We ran HSE06 on boron incorporated on the magnesium sublattice in magnesium oxide (MgO) (charge 0, spin 1/2, about C3v symmetry, nucleus: Mg with 6 O at 2.05 to 2.38 Å, 3.89 Å from the atom with the most spin, mean of 3 alike) and found that its quadrupole coupling eQVzz/h of ²⁵Mg is 7.89 MHz, its field-gradient asymmetry η is 0.00, its net spin on the atom (in its Voronoi cell) is 0.006 electrons, its net s spin on the atom (in its PAW sphere) is 0.001 electrons and its net p spin on the atom (in its PAW sphere) is 0.001 electrons.
When a complex of magnesium incorporated on the silicon sublattice and hydrogen at an interstitial site in 4H-silicon carbide in P63mc (4H polytype, charge 0, spin 1/2, on the quasi-cubic site of Si, about C1 symmetry, nucleus: Mg with 1 H at 1.75 Å and 5 C at 2.00 to 2.60 Å, part of the defect, 2.07 Å from the atom with the most spin) is calculated with r2SCAN on HSE06 geometries (remark: the sign means little, as η is near 1), the quadrupole coupling eQVzz/h of ²⁵Mg is -21.7 MHz.
We ran r2SCAN on HSE06 geometries on magnesium incorporated on the tin sublattice in rutile tin dioxide in P42/mnm (charge -1, spin 1/2, about Cs symmetry, nucleus: Mg with 6 O at 2.02 to 2.20 Å, part of the defect, 2.2 Å from the atom with the most spin) and found that its quadrupole coupling eQVzz/h of ²⁵Mg is 4.26 MHz and its net spin on the atom (in its Voronoi cell) is -0.005 electrons.
When a complex of carbon incorporated on the silicon sublattice and magnesium incorporated on the silicon sublattice in low quartz (silica) (charge -1, spin 1/2, about C1 symmetry, nucleus: Mg with 4 O at 1.87 to 2.00 Å, part of the defect, 3.67 Å from the atom with the most spin) is calculated with HSE06, the quadrupole coupling eQVzz/h of ²⁵Mg is 12.6 MHz, the field-gradient asymmetry η is 0.16 and the net spin on the atom (in its Voronoi cell) is 0.000 electrons.
When a complex of magnesium incorporated on the aluminum sublattice and an oxygen-site vacancy in alpha-alumina in R-3c (charge 0, spin 1/2, about C1 symmetry, nucleus: Mg with 5 O at 1.94 to 2.08 Å, part of the defect, 3.28 Å from the atom with the most spin) is calculated with r2SCAN on HSE06 geometries, the quadrupole coupling eQVzz/h of ²⁵Mg is 13.0 MHz and the net spin on the atom (in its Voronoi cell) is 0.172 electrons.
We ran r2SCAN on HSE06 geometries on Mg on Al's site in wurtzite AlN in P63mc (charge 0, spin 1/2, about C3v symmetry, nucleus: Mg with 4 N at 1.99 to 2.25 Å, part of the defect, 2.25 Å from the atom with the most spin) and found that its quadrupole coupling eQVzz/h of ²⁵Mg is 21.0 MHz and its net spin on the atom (in its Voronoi cell) is 0.019 electrons.
We ran HSE06 on magnesium incorporated on the hafnium sublattice in m-hafnium oxide (charge -1, spin 1/2, about C1 symmetry, nucleus: Mg with 6 O at 2.02 to 2.25 Å, part of the defect, 2.17 Å from the atom with the most spin) (remark: this charge is never the stable one) and found that its quadrupole coupling eQVzz/h of ²⁵Mg is 4.78 MHz, its field-gradient asymmetry η is 0.14, its net spin on the atom (in its Voronoi cell) is -0.004 electrons, its net s spin on the atom (in its PAW sphere) is -0.001 electrons and its net p spin on the atom (in its PAW sphere) is -0.001 electrons.